Simulation summary

Crystal  Case  Functional  Remark  Result
Q³ α-cristobalite SiO2(101) surface (4.9 SiOH nm⁻²)  band of the O-H stretch of weakly hydrogen-bonded OH bonded to Si (3 modes per cell) at the reacting site after the step O-MoCl4* + BEt3 → O-MoEtCl3* + BEt2Cl (earlier: MoCl5 binds at O-H and loses Cl as HCl), 1.6 nm² surface cell  r2SCAN+rVV10  such values missed their lab check in r2SCAN+rVV10; the product may have lower forms  harmonic wavenumber (intensity-weighted mean) 3750 cm-1; harmonic wavenumber with D in place of H 2732 cm-1
hydroxylated m-HfO2(-111) with 2.3 terminal and 2.3 bridging OH groups per nm²  band of the C-C stretch of CH bonded to two C and Ru (the lower in wavenumber of 2 such; one mode per cell) at the reacting site after the step O-H* + RuCp2 → O-Ru(C5H5)* + CpH, 1.3 nm² surface cell  rev-vdW-DF2  such values missed their lab check in r2SCAN+rVV10; the product may have lower forms  harmonic wavenumber 1098 cm-1
otherwise H-terminated Si(001)-2×1  band of the antisymmetric Ge-H stretch of GeH3 bonded to Si (2 modes per cell) at the reacting site after the step Ge2H6(g) → GeH3* + GeH3* (at the two atoms of one dimer (bare Si and bare Sn)), 2.4 nm² surface cell  rev-vdW-DF2  the product may have lower forms  harmonic wavenumber (intensity-weighted mean) 2056 cm-1
β-Si3N4(0001) surface terminated with 6.0 NH2 and 6.0 NH per nm²  band of the symmetric N-H stretch of weakly hydrogen-bonded NH2 bonded to Si (one mode per cell) at the reacting site after the step N-HfCl3* + N2H4 → N-HfCl2(NHNH2)* + HCl (earlier: HfCl4 binds at N-H and loses Cl as HCl), 1.5 nm² surface cell  PBEsol  such values missed their lab check in r2SCAN+rVV10; the product may have lower forms  harmonic wavenumber 3397 cm-1
a-InGaZnO4 surface at a coverage of 6.9 OH/nm²  band of the antisymmetric deformation of SiH3 bonded to O (mixed with the umbrella of SiH3 bonded to O; Si-O stretch of O bonded to Ga and Si; the higher in wavenumber of 2 such; one mode per cell) at the reacting site before the step O-SiH3* + H2O → O-SiH2(OH)* + H2 (earlier: SiH3(NiPr2) binds at O-H and loses NiPr2 as HNiPr2), 1.2 nm² surface cell  PBEsol  such values missed their lab check in r2SCAN+rVV10; one small patch, and a learned potential made the glass  harmonic wavenumber 939 cm-1
bare Ru(0001)  gain peak (mostly the C-H stretch of CH3 bonded to C; the lower in wavenumber of 2 such) in the infrared difference spectrum (after less before, reacting groups only, field normal to the surface, 20 cm-1 line width) of the step Cu(acac)2 → Cu(acac)* + acac*, 1.0 nm² cell  r2SCAN+rVV10  such values missed their lab check in r2SCAN+rVV10; the product may have lower forms  harmonic wavenumber 2688 cm-1
indium phosphide InP  nearest-neighbor H_i–B_In pair, charge -1, C3v symmetry, local vibrational mode: the 2nd highest of 7 found about its light atoms, a bend or wag of H across its bond to B, 2-fold degenerate  RPBE at r2SCAN's lattice  the defect has a further local mode, which wasn't calculated  harmonic wavenumber (64-site cell, one k-point) 945 cm-1
Ge  nearest-neighbor O_i–F_i pair, at the measured lattice, charge +1, Cs symmetry, local vibrational mode: the 2nd highest of 4  HSE06  -  harmonic wavenumber (64-site cell, one k-point) 550 cm-1
(NH2 + H)/AlN(10-10) at full coverage (one NH2 atop each surface Al, one H atop each surface N)  band of the rock of NH2 bonded to Al (6 modes per cell) at the reacting site before the step N-H* + MoO2Cl2 → N-MoO2Cl* + HCl, 0.9 nm² surface cell  rev-vdW-DF2  -  harmonic wavenumber (intensity-weighted mean) 730 cm-1